Simulation summary

- β-Si3N4(0001) with 6.0 NH2 and 6.0 NH per nm², N atom (in C4H13N2Si; bonded to 2 C and Si) of the adsorbed product of the step N-SiH2(NEt2)* + NH2 → N-SiH(NH2)(NEt2)* + H (earlier: SiH2(NEt2)2 binds at N-H and loses NEt2 as HNEt2), coverage 0.67 per nm²: HSE06 ΔSCF on r2SCAN+rVV10 geometries (remark: its lab check passed, but had no case like this; the product may have lower forms) N 1s BE (vs. E_vac of the adsorbate-free surface, one-point calibration to experiment) 402.52 eV, N 1s chemical shift referenced to the substrate's own N 1s line 2.09 eV
- fluorinated monoclinic HfO2(001) surface with 7.6 bridging F atoms per nm², N atom (bonded to 3 H, and to Hf of the surface; donating an H bond to O) of intact adsorbed NH3, surface coverage 0.95 nm⁻²: PBEsol ΔSCF on r2SCAN+rVV10 geometries (remark: its lab check passed, but had no case like this; one of several forms of this termination; the surface is metastable, as it has a lower form) N 1s BE (vs. E_vac of the adsorbate-free surface, one-point calibration to experiment) 406.18 eV
- α-cristobalite SiO2(101) with 4.9 F per nm², N atom (bonded to 2 H and N) of intact adsorbed N2H4, coverage 0.61 per nm²: HSE06 ΔSCF on r2SCAN+rVV10 geometries (remark: its lab check passed, but had no case like this) N 1s BE (vs. E_vac of the adsorbate-free surface, one-point calibration to experiment) 407.25 eV
- amorphous InGaZnO4 with 6.9 OH per nm², N atom (in C6H19N3OTa; bonded to 2 C and Ta, and to Ga of the surface) of the adsorbed product of the step O-Ta(NMe2)4* + H2O → O-Ta(NMe2)3(OH)* + HNMe2 (earlier: Ta(NMe2)5 binds at O-H and loses NMe2 as HNMe2), coverage 0.86 per nm²: PBEsol ΔSCF on r2SCAN+rVV10 geometries (remark: its lab check passed, but had no case like this; one small patch, and a learned potential made the glass; the surface is metastable, as it has a lower form; the product may have lower forms) N 1s BE (vs. E_vac of the adsorbate-free surface, one-point calibration to experiment) 403.30 eV
- F/Si(100)-(2×1) (1 ML, one F per dimer atom), N atom (in C8H24N4Zr; bonded to 2 C and Zr, and to Si of the surface; one of 2 alike) of reacted Zr(NMe2)4 (split into C4H12F2N2Zr (with F2 from the slab, with no bond to the surface) and 2 × C2H6N (on Si)), surface coverage 0.85 nm⁻²: HSE06 ΔSCF on r2SCAN+rVV10 geometries (remark: its lab check passed, but had no case like this; other products may be lower) N 1s BE (vs. E_vac of the adsorbate-free surface, one-point calibration to experiment) 404.54 eV
- Si0.5Ge0.5(100)-p(2×2) (clean, asymmetric-dimer model), N atom (bonded to 2 C and Hf; one of 2 alike) of intact adsorbed Hf(NMe2)4, surface coverage 0.82 nm⁻²: PBEsol ΔSCF on r2SCAN+rVV10 geometries (remark: its lab check passed, but had no case like this; one random arrangement of the alloy; a bond of the surface opens) N 1s BE (vs. E_vac of the adsorbate-free surface, one-point calibration to experiment) 403.10 eV
- clean AlN(10-10), N atom (in C6H14N; bonded to 2 C, and to Al of the surface) of the adsorbed product of the step SiH3(NiPr2) → SiH3* + NiPr2*, surface coverage 1.08 nm⁻²: HSE06 ΔSCF on r2SCAN+rVV10 geometries (remark: its lab check passed, but had no case like this; the product may have lower forms) N 1s BE (vs. E_vac of the adsorbate-free surface, one-point calibration to experiment) 402.62 eV, N 1s chemical shift referenced to the substrate's own N 1s line 1.50 eV